We ran r2SCAN+D3(BJ) on HgB2C8N8 (P-3m1) and found that its m<sub>e</sub>* is 1.34 mₑ. We ran HSE on the (010) face of Sc<sub>3</sub>NO<sub>3</sub> (P2<sub>1</sub>/m, #11) (6.3 Å slab) and found that its computed VBM–CBM gap is 3.8 eV. When the (11-20) face of In<sub>2</sub>Al<sub>3</sub>P<sub>3</sub>Sb<sub>2</sub> (R3m, #160) (4.2 Å slab) is calculated with HISS, the E<sub>vac</sub> − E<sub>CBM</sub> is 3.6 eV. We ran HSE06+D3(BJ) on a Cl-on-S substitution in 2H-TaS<sub>2</sub> (P6<sub>3</sub>/mmc, #194) (1/16 substitution) (remark: doubtful: the cells may differ in a second way, such as a distortion that only some of them made, so their differences needn't come from the stated change) and found that its electronic density of states near the Fermi level (within about 0.4 eV) is 0.351 states/eV per atom.